Simulation summary

[PBEsol] Sc2CdC (space group P4/nmm, #129): ρ(300 K) for 8 nm × 8 nm wire = 43.7 μΩ-cm
[r²SCAN+rVV10] YInSe2(0001) surface (space group R-3m, #166) (remark: may be polar): specific surface energy = 0.67 J/m^2
[Boltzmann equation in r²SCAN] beryllium polonide (BePo) (space group P6_3mc, #186), temperature: 300: r²SCAN-calculated mean κph at room temperature = 35.6 W/mK, κ_lat along the lowest-conductivity axis (T = 300 K, BTE, r²SCAN) = 34.54 W/mK, highest-to-lowest directional ratio of lattice thermal conductivity κl at room temperature obtained by solving the BTE with r2SCAN force constants = 1.05, mean relative phonon linewidth at room temperature (BTE, r2SCAN) = 0.60 %, r2SCAN BTE coherent share of κ_lat at room temperature = 0.08 %
[r²SCAN+DMFT at 600 K with a fixed double counting] TaCo3 (space group P63/mmc), double counting: fixed, bands: r2scan, kelvin: 600: relative change in resistivity for a tenfold reduction in the assumed scattering rate = 82 %
[HSEsol] TlPbMn2SeBr5 (space group Amm2, #38): formation energy from the elements = -1.08 eV atom⁻¹
[an optimally tuned hybrid (PBE-based)] wurtzite zinc monoxide: tuned short-range Fock exchange fraction α = 26.9 %, quadratic spread of the Wannier function used to tune the functional = 0.98 Å²
[HSE06] ZrW2N4 (space group Pmc2_1, #26): calculated Eg (direct) = 0.91 eV
[r²SCAN+rVV10] InAl4Sb5(210) surface (space group I-4, #82): E_vac − E_VBM = 5.04 eV
[a thermal average over PBEsol's bands (fitted to HSE06's, with spin-orbit coupling)] half-Heusler ZrNiGe (space group F-43m), carriers: holes: hole conductivity effective mass (HSE06 bands) = 0.857 mₑ
[r2SCAN] BeGa2O4 (space group I-4): modulus of rigidity (G) = 58 GPa, elastic modulus (E) = 151 GPa
[r²SCAN+rVV10] Y3BiTe2 (space group Immm, #71): formation energy from the elements = -1.42 eV atom⁻¹
[r²SCAN+rVV10] YBr2 (space group I4/mmm), (001) surface: specific surface energy = 0.14 J/m^2
[r²SCAN+U+rVV10] Co2(TeO3)Cl2 (space group P2_1/m, #11): bulk modulus B0 = 54 GPa
[r²SCAN+rVV10] Sm3Bi7 (space group Immm, #71) (remark: 4f moments left out): magnetic moment = 0.00 μB/atom
[r2SCAN] Ag2Be6GaAlO10 (space group P-3m1), temperature: 300: highest principal lattice thermal conductivity (LTC) at room temperature from an r2SCAN phonon BTE calculation = 66.62 W/mK, r2SCAN-BTE orientationally averaged lattice thermal conductivity at room temperature in the isotopically pure limit = 48.99 W/mK, four-phonon scattering rate of heat-carrying phonons normalized to their total rate at room temperature (Boltzmann equation, r2SCAN functional) = 4.6 %, Λ50 at room temperature (phonon BTE, r2SCAN) = 34.2 nm, lattice thermal conductivity κa at room temperature from r2SCAN BTE calculations = 66.62 W/mK, b-axis κl at room temperature obtained by solving the BTE with the r²SCAN functional = 66.62 W/mK
[Boltzmann equation in r²SCAN+rVV10] TlCu3In6SiTe13 (space group P1), temperature: 300: average lattice thermal conductivity at room temperature (r2SCAN+rVV10) = 0.34 W/mK, κ_lat along the lowest-conductivity axis (T = 300 K, BTE, r²SCAN) = 0.29 W/mK, highest-to-lowest directional ratio of lattice thermal conductivity κl at room temperature obtained by solving the BTE with r2SCAN force constants = 1.30, mean relative phonon linewidth at room temperature (BTE, r2SCAN) = 3.96 %, r2SCAN BTE coherent share of κ_lat at room temperature = 37.62 %